HfSSe, freestanding sheet
functional: DFT (PBE)
mean in-plane Young's modulus of the sheet: 71.63 N/m